Simulation summary

Task: estimate the TASK result for O-site P (P(O)) (5-fold site) in Ba1 O3 (Aea2) (4.17% P).
Answer: total spin moment per cell 1 Bohr magnetons and maximum local spin moment 0.246 Bohr magnetons